Simulation summary

orthorhombic KNaPdS2 (space group Cmc21, #36), neutral Pd vacancy defect (Vac_Pd), supercell of 50 atoms by r2SCAN → largest on-site spin moment 0.216 μ_B
tetragonal ordered Cs0.5Rb0.5MgBi (space group P4mm, #99), neutral Bi vacancy defect (Vac_Bi) (site 1 of 2), supercell of 24 atoms by r²SCAN+D3(BJ)-ATM → largest on-site spin moment 0.073 μ_B
orthorhombic CrSeBr (space group Pmmn, #59), 2D slab, 1L nanosheet by rVV10+SOC → largest on-site spin moment 2.960 μ_B, largest single-atom μ_orb (magnitude) 0.007 μ_B
orthorhombic Sr3V2O5H2 (space group Immm, #71) by HSE06 (remark: not the ground state) → largest on-site spin moment 1.486 μ_B
monoclinic HfV2O6 (110) (space group C2/m, #12), 9.7 Å thick layer by HISS → largest on-site spin moment 0.807 μ_B
rhombohedral ScCrS3 (space group R-3, #148) by LDA → largest on-site spin moment 2.644 μ_B
monoclinic VPt2S3Se3 (space group Cm, #8) by HSE06+D3(BJ) → largest on-site spin moment 1.297 μ_B
monoclinic ordered Ga0.375Al0.625P0.125As0.875 (space group Pm, #6), neutral As vacancy defect (Vac_As) (site 7 of 7), supercell of 32 atoms by r2SCAN → largest on-site spin moment 0.138 μ_B